When the etch step (*O)3Si(CH3) + HF(g) + HF(g) → (*O)2SiF(CH3) + *OH + HF(g) (HF breaking the Si-O back bond, with a second HF as the proton's relay) on a-SiO<sub>2</sub> surface at a coverage of 4.1 Si-CH<sub>3</sub> nm⁻² (at the Si atom initially coordinated to three O at 1.62, 1.64 and 1.67 Å and one C at 1.85 Å, breaking the 1.62 Å bond, 1.45 nm² supercell) is calculated with r²SCAN+rVV10 (remark: may include the release of crowding strain; one patch of a glass that a learned potential made; one site of one small amorphous model), the E<sub>HOMO</sub> − E<sub>vac</sub> of the slab (after the step, any gaseous product desorbed) is -6.84 eV, the slab LUMO energy vs. vacuum after reaction, with any gas-phase product removed is -1.12 eV and the outward surface dipole change per cell from before to after the step, with any gas-phase product removed is 0.05 e Å.
When CaRh<sub>6</sub>As<sub>4</sub> [P-6m2, #187] (relaxed using the r2SCAN functional) is calculated with hybrid DFT (HSE06), the areal ballistic conductance for transport normal to the (0001) plane is 0.416 ×10¹⁵ S/m², the areal ballistic conductance for transport normal to the (10-10) plane is 0.378 ×10¹⁵ S/m², the areal ballistic conductance for transport normal to the (11-20) plane is 0.386 ×10¹⁵ S/m² and the areal ballistic conductance for transport normal to the (10-11) plane is 0.395 ×10¹⁵ S/m².